formula; space group; case; functional; remark; result
CoPd intermetallic; P3m1, No. 156; iridium at the cobalt position (site 3 of 3), with 8.33% iridium; GGA-PBEsol; -; "density of states within about 0.4 eV of the Fermi energy 1.080 states/eV per atom; electron spin polarization in an energy window around EF -51.06 %; total spin magnetic moment of the cell 24.73 Bohr magnetons; largest local magnetic moment (spin contribution) 1.997 Bohr magnetons"
ZrCuSiAs; P4/nmm; -; HSE; -; density of states within about 0.4 eV of the Fermi energy 0.150 states/eV per atom
Mn₃GeC; I4/mcm, No. 140; oxygen at the carbon position, 1 in every 8 substituted; r²SCAN; -; "density of states within about 0.4 eV of the Fermi energy 0.482 states/eV per atom; electron spin polarization in an energy window around EF -7.91 %; total spin magnetic moment of the cell 62.88 Bohr magnetons; largest local magnetic moment (spin contribution) 3.322 Bohr magnetons"
Au₂Ag₈Zn intermetallic; C2/m, No. 12; -; r²SCAN+SOC; -; density of states within about 0.4 eV of the Fermi energy 0.257 states/eV per atom
InAuNiSn intermetallic; P3m1, No. 156; neutral indium interstitial, 36-atom supercell; HSE; -; density of states within about 0.4 eV of the Fermi energy 0.346 states/eV per atom
L21 MgNi₂Sb; -; palladium at the nickel position, 1 in every 16 substituted; HISS; -; density of states within about 0.4 eV of the Fermi energy 0.275 states/eV per atom
Au7Sb3; C2/m; -; GGA-PBEsol; -; density of states within about 0.4 eV of the Fermi energy 0.374 states/eV per atom
strontium palladium antimonide SrPd₆Sb₄; P6̄m2, No. 187; neutral missing palladium atom (11-fold site), 33-atom supercell; HSE; -; density of states within about 0.4 eV of the Fermi energy 0.361 states/eV per atom
Au₃Ag₂ intermetallic; I4/mmm, No. 139; neutral antisite silver on the gold sublattice (next to 8 Ag and 4 Au), 25-atom supercell; r²SCAN+SOC; -; density of states within about 0.4 eV of the Fermi energy 0.244 states/eV per atom
TaNb2WS8; R3m; -; vdW-DF-cx; -; density of states within about 0.4 eV of the Fermi energy 0.529 states/eV per atom
LaRh2GaGe; I4mm; Zn substituting for Ga, 1 in 5; r²SCAN+D3(BJ)-ATM+SOC; -; density of states within about 0.4 eV of the Fermi energy 0.475 states/eV per atom
titanium indium nitride Ti₂InN; P6₃/mmc, No. 194; tantalum at the titanium position, 1 in every 16 substituted; r²SCAN; -; density of states within about 0.4 eV of the Fermi energy 0.497 states/eV per atom
Au₄In intermetallic; C2/m, No. 12; neutral missing gold atom, 30-atom supercell; r²SCAN; -; density of states within about 0.4 eV of the Fermi energy 0.292 states/eV per atom
Ni3B; P1; Cu substituting for Ni (next to 3 B and 10 Ni), 1 in 24; HISS; -; density of states within about 0.4 eV of the Fermi energy 0.390 states/eV per atom
CrNi₉Cu₂ intermetallic; P4/mmm, No. 123; -; BEEF-vdW; -; "density of states within about 0.4 eV of the Fermi energy 1.357 states/eV per atom; electron spin polarization in an energy window around EF -18.18 %; largest local magnetic moment (spin contribution) 1.686 Bohr magnetons"
Ta₃AsP₂; P6̄m2, No. 187; -; AM05; -; density of states within about 0.4 eV of the Fermi energy 0.199 states/eV per atom
La2Au4AgGe3; P-4m2; neutral Ag-on-Au antisite (site 3 of 3), 30-atom cell; MVS; -; density of states within about 0.4 eV of the Fermi energy 0.392 states/eV per atom
Zr2Si; I4/mcm; Y substituting for Zr, 6.25% Y; GGA-PBEsol; -; density of states within about 0.4 eV of the Fermi energy 0.679 states/eV per atom
MgRh6Si4; P-6m2; As substituting for Si (9-fold site), 1 in 12; r²SCAN; -; density of states within about 0.4 eV of the Fermi energy 0.354 states/eV per atom
PtCu2Al; C2/m; neutral Cu-on-Pt antisite, 36-atom cell; r²SCAN; -; density of states within about 0.4 eV of the Fermi energy 0.297 states/eV per atom
rubidium fluoride RbF₂; I4/mmm, No. 139; -; HISS+SOC; doubtful: the average over energy may be far from the value at the Fermi level itself, and can even change the other way; density of states within about 0.4 eV of the Fermi energy 0.830 states/eV per atom
Hf₆NS; P3̄1c, No. 163; neutral interstitial krypton, 32-atom supercell; r²SCAN; -; density of states within about 0.4 eV of the Fermi energy 0.456 states/eV per atom
Sc₂Rh₅B₂Ge; P4/mbm, No. 127; silicon at the germanium position, 1 in every 4 substituted; r²SCAN; -; density of states within about 0.4 eV of the Fermi energy 0.249 states/eV per atom
InGa₄PN₃Sb; Cm, No. 8; -; optPBE-vdW; doubtful; density of states within about 0.4 eV of the Fermi energy 0.115 states/eV per atom
SrNbIr intermetallic; P4/nmm, No. 129; hafnium at the niobium position, 1 in every 8 substituted; GGA-PBEsol; -; density of states within about 0.4 eV of the Fermi energy 0.817 states/eV per atom
Y2FePt3Ge4; P-4m2; Ir substituting for Pt (4-fold site), 1 in 12; vdW-DF-cx; -; density of states within about 0.4 eV of the Fermi energy 0.529 states/eV per atom
LaPtAs; P63/mmc; Al substituting for As, 1 in 12; r²SCAN+SOC; -; density of states within about 0.4 eV of the Fermi energy 0.309 states/eV per atom
Cu9ZnGa2; P4/mmm; -; GGA-PBEsol; -; density of states within about 0.4 eV of the Fermi energy 0.290 states/eV per atom
cobalt hafnium silicide Co₂HfSi₂; I4/mmm, No. 139; indium at the hafnium position, with 11.1% indium; GGA-PBEsol; -; density of states within about 0.4 eV of the Fermi energy 0.566 states/eV per atom
AlB2-type ScB₂; -; nitrogen at the boron position, 1 in every 16 substituted; GGA-PBEsol; -; density of states within about 0.4 eV of the Fermi energy 0.279 states/eV per atom
TiV₂Ir intermetallic; P4₂/mmc, No. 131; neutral antisite vanadium on the iridium sublattice, 32-atom supercell; r²SCAN+SOC; -; density of states within about 0.4 eV of the Fermi energy 0.860 states/eV per atom
palladium nickel germanide Pd₃Ni₅Ge₄; Pm, No. 6; -; HSEsol; -; density of states within about 0.4 eV of the Fermi energy 0.326 states/eV per atom